1. interstitial O near the interface of monoclinic ZrO2(001) on amorphous SiO2, 3.6 Å into the monoclinic ZrO2 from interface 1, bonded to 1 O + 3 Zr at charge +2, bonded to 3 Zr at charge -2: DFT-HSE06 (remark: one site in one model; a metastable level; includes a wider rearrangement of the stack; the defect moves or rebonds away from this site; its depth differs with its charge; this method missed its lab check; includes rebonding) E_opt(-1→-2) above the valence-band top of monoclinic ZrO₂ 3.96 eV, ionic relaxation energy in charge state -2 after a vertical transition from charge state -1 3.18 eV, ΔQ between the relaxed geometries of charge states -1 and -2 21.9 amu^½ Å